First-principles data

We ran HSE06-D3(BJ)//r²SCAN+rVV10 on the reaction Zr* + 4 F* + 3 CH4(g) → Zr vacancy + ZrF(CH3)3(g) + 3 HF(g) at a top Zr atom (originally bonded to 6 F; already out on the surface, 6.4 Å from its lattice site) on m-ZrO2(-111) fluorinated to 18.0 F per nm² (rebuilt surface structure, A_cell = 1.33 nm²) (remark: r2SCAN+rVV10 missed its lab check on which materials etch; the last uptake includes an O atom's return to its site; the surface has many rebuilt forms, and lower ones may exist; the surface is metastable, as it has a lower form) and found that its overall reaction energy per atom removed is 9.52 eV.
We ran r²SCAN+rVV10 on the reaction La* + 3 HCl(g) + pyridine(g) → La vacancy holding 3 H + LaCl3(py)(g) (py = pyridine) at a top La atom (originally bonded to 6 O) on clean hexagonal La2O3(0001) surface (1.20 nm² supercell) (remark: not checked against measurements) and found that its overall reaction energy per atom removed is -2.39 eV.
When the reaction Sr* + 2 F* + CF3COOH(g) → Sr vacancy + SrF(CF3COO)(g) + HF(g) at a top Sr atom (originally bonded to 7 F) on (111) facet of SrF2 (1.29 nm² supercell) is calculated with rev-vdW-DF2//r²SCAN+rVV10 (remark: r2SCAN+rVV10 missed its lab check on which materials etch), the overall reaction energy per atom removed is 5.70 eV.
We ran r²SCAN+rVV10 on the reaction Al* + 3 F* + iPrOH(g) → AlF2(OiPr)(g) + HF(g) at the added Al atom (originally bonded to 5 F) on α-AlF3 (01-12) surface with one additional AlF3 unit on it (1.92 nm² supercell) (remark: this method missed its lab check on which materials etch) and found that its overall reaction energy per atom removed is 3.98 eV.
We ran HSE06-D3(BJ)//r²SCAN+rVV10 on the reaction Li* + F* + H2O(g) → Li vacancy + Li(OH)(g) + HF(g) at a top Li atom (originally bonded to 5 F) on (100) facet of LiF (1.18 nm² supercell) (remark: r2SCAN+rVV10 missed its lab check on which materials etch) and found that its overall reaction energy per atom removed is 4.98 eV.
When the etch reaction CuI(s) + CH4(g) → Cu(CH3)(g) + HI(g) of bulk CuI (F-43m) is calculated with ωB97M-V//r²SCAN+rVV10 (remark: only r2SCAN+rVV10 has a lab check's verdict), the overall reaction energy per atom removed is 4.46 eV.
We ran RPBE//r²SCAN+rVV10 on the etch reaction AgCl(s) + C2H6(g) → Ag(C2H5)(g) + HCl(g) of bulk crystalline AgCl (Fm-3m) (remark: only r2SCAN+rVV10 has a lab check's verdict) and found that its overall reaction energy per atom removed is 2.45 eV.
When the reaction Hf* + 4 F* + 2 SiH4(g) → HfH2F2(g) + 2 SiH3F(g) at the added Hf atom (originally bonded to 6 F) on (100) surface of HfF4 with one extra HfF4 unit (1.52 nm² supercell) is calculated with rev-vdW-DF2//r²SCAN+rVV10 (remark: r2SCAN+rVV10 missed its lab check on which materials etch), the overall reaction energy per atom removed is 3.56 eV.
When the reaction Fe* + 3 HCOOH(g) → Fe vacancy holding 3 H + Fe(HCOO)3(g) at a top Fe atom (originally bonded to 5 O) on α-Fe2O3 (01-12), clean surface (1.35 nm² supercell) is calculated with ωB97M-V//r²SCAN+rVV10 (remark: r2SCAN+rVV10 missed its lab check on which materials etch; the last uptake includes an O atom's return to its site), the overall reaction energy per atom removed is -1.00 eV.
When the etch reaction SnF4(s) + 4 H2(g) → SnH4(g) + 4 HF(g) of bulk SnF4 (I4/mmm) is calculated with ωB97M-V//r²SCAN+rVV10 (remark: only r2SCAN+rVV10 has a lab check's verdict), the overall reaction energy per atom removed is 3.05 eV.
We ran RPBE//r²SCAN+rVV10 on the etch reaction 1/2 Y2O3(s) + 3 HCl(g) + 2 pyridine(g) → YCl3(py)2(g) + 1.5 H2O(g) (py = pyridine) of bulk crystalline Y2O3 (Ia-3) (remark: only r2SCAN+rVV10 has a lab check's verdict) and found that its overall reaction energy per atom removed is -1.80 eV.
When the reaction Ti* + 4 F* + 3 HNMe2(g) → Ti vacancy + TiF(NMe2)3(g) + 3 HF(g) at a top Ti atom (originally bonded to 4 O and 2 F) on fluorinated anatase TiO2(101), with 10.3 F per nm² (1.16 nm² cell) is calculated with ωB97M-V//r²SCAN+rVV10 (remark: r2SCAN+rVV10 missed its lab check on which materials etch), the overall reaction energy per atom removed is 6.43 eV.
We ran HSE06-D3(BJ)//r²SCAN+rVV10 on the reaction Zn* + 2 F* + 2 PMe3(g) → Zn vacancy + ZnF2(PMe3)2(g) at a top Zn atom (originally bonded to 5 F) on ZnF2(110) (1.65 nm² cell) (remark: not checked against measurements) and found that its overall reaction energy per atom removed is 1.63 eV.
We ran ωB97M-V//r²SCAN+rVV10 on the etch reaction MgCl2(s) + 2 Hdmae(g) → Mg(dmae)2(g) + 2 HCl(g) (dmae = 2-dimethylaminoethoxide) of bulk crystalline MgCl2 (R-3m) (remark: only r2SCAN+rVV10 has a lab check's verdict) and found that its overall reaction energy per atom removed is 3.00 eV.
When the etch reaction MgF2(s) + Htfac(g) → MgF(tfac)(g) + HF(g) (tfac = trifluoroacetylacetonate) of bulk MgF2 (P42/mnm) is calculated with r²SCAN+rVV10, the overall reaction energy per atom removed is 3.51 eV.
When the reaction Hf* + 4 F* + Al(CH3)3(g) → Hf vacancy + HfF3(CH3)(g) + AlF(CH3)2(g) at a top Hf atom (originally bonded to 6 F) on HfF4(-111) (1.78 nm² cell) is calculated with RPBE//r²SCAN+rVV10 (remark: r2SCAN+rVV10 missed its lab check on which materials etch), the overall reaction energy per atom removed is 1.30 eV.
We ran RPBE//r²SCAN+rVV10 on the reaction Cd* + 2 F* + H2(g) → Cd vacancy + CdHF(g) + HF(g) at a top Cd atom (originally bonded to 7 F) on (111) facet of CdF2 (1.50 nm² supercell) (remark: r2SCAN+rVV10 missed its lab check on which materials etch) and found that its overall reaction energy per atom removed is 2.34 eV.
When the etch reaction FeCl2(s) + CH4(g) → FeCl(CH3)(g) + HCl(g) of bulk crystalline FeCl2 (C2/m) is calculated with rev-vdW-DF2//r²SCAN+rVV10 (remark: only r2SCAN+rVV10 has a lab check's verdict), the overall reaction energy per atom removed is 3.84 eV.
We ran rev-vdW-DF2//r²SCAN+rVV10 on the reaction Hf* + 4 Cl* + 3 H2O(g) → Hf vacancy + HfCl(OH)3(g) + 3 HCl(g) at a top Hf atom (originally bonded to 4 O and 3 Cl) on HfO2(-111) (monoclinic, chlorinated surface, 9.2 Cl/nm²) (1.31 nm² supercell) (remark: r2SCAN+rVV10 missed its lab check on which materials etch; includes the strain of a crowded layer; may include a rearrangement of the surface) and found that its overall reaction energy per atom removed is 1.65 eV.
When the reaction In* + 3 F* + Hacnac(g) → In vacancy + InF2(acnac)(g) + HF(g) (acnac = 4-iminopent-2-en-2-olate) at a top In atom (originally bonded to 6 F) on InF3(01-12) (1.17 nm² cell) is calculated with RPBE//r²SCAN+rVV10 (remark: r2SCAN+rVV10 missed its lab check on which materials etch), the overall reaction energy per atom removed is 2.71 eV.
When the reaction Zr* + 4 F* + H2O(g) → ZrF3(OH)(g) + HF(g) at the added Zr atom (originally bonded to 6 F) on β-ZrF4(100) plus one ZrF4 formula unit (1.54 nm² supercell) is calculated with ωB97M-V//r²SCAN+rVV10 (remark: r2SCAN+rVV10 missed its lab check on which materials etch), the overall reaction energy per atom removed is 2.52 eV.
When the reaction Cr* + 3 F* + 3 Sn(acac)2(g) → Cr vacancy + Cr(acac)3(g) + 3 SnF(acac)(g) at a top Cr atom (originally bonded to 5 F) on fivefold site on the (01-12) surface of CrF3 (1.27 nm² supercell) is calculated with HSE06-D3(BJ)//r²SCAN+rVV10 (remark: r2SCAN+rVV10 missed its lab check on which materials etch; includes a rearrangement of the surface), the overall reaction energy per atom removed is 2.94 eV.
When the reaction Fe* + 3 F* + 2 Hhfac(g) → Fe vacancy + FeF(hfac)2(g) + 2 HF(g) at a top Fe atom (originally bonded to 5 F) on fivefold site on the (01-12) surface of FeF3 (1.33 nm² supercell) is calculated with HSE06-D3(BJ)//r²SCAN+rVV10 (remark: r2SCAN+rVV10 missed its lab check on which materials etch), the overall reaction energy per atom removed is 3.20 eV.
We ran RPBE//r²SCAN+rVV10 on the reaction Sn* + 4 F* + C2H6(g) → Sn vacancy + SnF3(C2H5)(g) + HF(g) at a top Sn atom (originally bonded to 5 O and 1 F) on fluorinated rutile SnO2(110) (9.3 F/nm²) (1.29 nm² supercell) (remark: r2SCAN+rVV10 missed its lab check on which materials etch; sensitive to the slab's thickness) and found that its overall reaction energy per atom removed is 2.95 eV.
We ran r²SCAN+rVV10 on the etch reaction MnCl2(s) + dmpe(g) → MnCl2(dmpe)(g) (dmpe = 1,2-bis(dimethylphosphino)ethane) of bulk MnCl2 (R-3m) and found that its overall reaction energy per atom removed is 0.38 eV.
When the reaction Ni* + 2 F* + 2 H2(g) → Ni vacancy + NiH2(g) + 2 HF(g) at a top Ni atom (originally bonded to 5 F) on NiF2(110) (1.20 nm² cell) is calculated with HSE06-D3(BJ)//r²SCAN+rVV10 (remark: r2SCAN+rVV10 missed its lab check on which materials etch; another spin state is close in energy), the overall reaction energy per atom removed is 6.82 eV.
When the etch reaction PdCl2(s) + 2 THF(g) → PdCl2(THF)2(g) of bulk crystalline PdCl2 (Pnnm) is calculated with rev-vdW-DF2//r²SCAN+rVV10 (remark: only r2SCAN+rVV10 has a lab check's verdict), the overall reaction energy per atom removed is 0.39 eV.
When the reaction Ga* + 3 F* + 2 PMe3(g) → Ga vacancy + GaF3(PMe3)2(g) at a top Ga atom (originally bonded to 5 F) on amorphous GaF3 (1.39 nm² cell) is calculated with ωB97M-V//r²SCAN+rVV10 (remark: not checked against measurements; one site of one small amorphous model), the overall reaction energy per atom removed is 0.60 eV.
When the reaction Fe* + 2 Hhfac(g) → Fe(hfac)2(g) + H2(g) at the added Fe atom (originally bonded to 4 Fe) on Fe(110) slab with an adatom (1.44 nm² supercell) is calculated with rev-vdW-DF2//r²SCAN+rVV10 (remark: not checked against measurements), the overall reaction energy per atom removed is -0.62 eV.
We ran ωB97M-V//r²SCAN+rVV10 on the reaction Pb* + 2 F* + 2 CH4(g) → Pb vacancy + Pb(CH3)2(g) + 2 HF(g) at a top Pb atom (originally bonded to 7 F) on β-PbF2(111) (1.35 nm² cell) (remark: r2SCAN+rVV10 missed its lab check on which materials etch; may include a rearrangement of the surface; the vacancy's form may be peculiar to r2SCAN+rVV10) and found that its overall reaction energy per atom removed is 5.81 eV.
We ran HSE06-D3(BJ)//r²SCAN+rVV10 on the etch reaction LaF3(s) + PEt3(g) → LaF3(PEt3)(g) of bulk crystalline LaF3 (P-3c1) (remark: only r2SCAN+rVV10 has a lab check's verdict) and found that its overall reaction energy per atom removed is 3.34 eV.
We ran rev-vdW-DF2//r²SCAN+rVV10 on the reaction Si* + 4 Htfac(g) → Si vacancy holding 4 H + Si(tfac)4(g) (tfac = trifluoroacetylacetonate) at a top Si atom (originally bonded to 4 O) on amorphous SiO2 with 1.4 free OH groups per square nanometre (1.45 nm² supercell) (remark: r2SCAN+rVV10 missed its lab check on which materials etch; a state may be metastable; another Si also takes a fifth neighbour, which the equation doesn't show; one patch of a glass that a learned potential made; the site is in a strained three-membered ring; the surface is metastable, as it has a lower form) and found that its overall reaction energy per atom removed is -1.09 eV.